Computed values

Mo1 Pb15 S16 (space group I4/mmm)
functional: r2SCAN+rVV10
remark: the magnetic order is undecided
largest atomic moment: 2.26 μB
magnetisation: 0.05 T
size of the spin polarisation at Fermi level: 44 %
lead of parallel spins over the best other order: -3 meV per magnetic atom

Al1 Ba1 La1 O6 Ti1 (space group R3)
functional: r2SCAN
formation energy: -3.47 eV per atom

Ti2Au3C (space group P63/mmc)
functional: r2SCAN
formation energy: -0.55 eV per atom

Al2 Te3 (space group Cc), antimony replacing tellurium (SbTe)
functional: the study of a defect (r2SCAN+rVV10, along one configuration coordinate)
room-temperature width of the acceptor's emission band: 0.27 eV
defect's Huang-Rhys factor: 6.2

La1 Se2(112) slab (space group P2<sub>1</sub>/c)
functional: r2SCAN+rVV10
surface energy: 0.75 J/m²

C3 Hf1 Ta2 (space group Pmmn)
functional: r2SCAN
formation energy: -0.85 eV per atom

LiCuSnS3 (space group Cc), (110) surface
functional: r2SCAN
surface energy: 0.41 J/m²

Be9 C3 N2 (space group Immm)
functional: r2SCAN
bulk modulus: 195 GPa

C4 Th3 Y1 (space group R-3m), single oxygen impurity atom
functional: r2SCAN
heat of solution of O on C's site: -7.45 eV
heat of solution of O on C's site at saturation: -0.88 eV
change of volume by one atom of O on C's site: -0.7 Å³

Ba7SrPb6Ti2O24 (space group Cm)
functional: HSE06
formation energy: -2.06 eV per atom

Cs1 Hf2 In1 O12 Rb3 Sb1 Zr1 (space group P3m1)
functional: r2SCAN
computed band gap: 3.72 eV

Ga1 Nd1 O4 Sr1 (space group I4mm)
functional: r2SCAN
volume: 13.0 Å³ per atom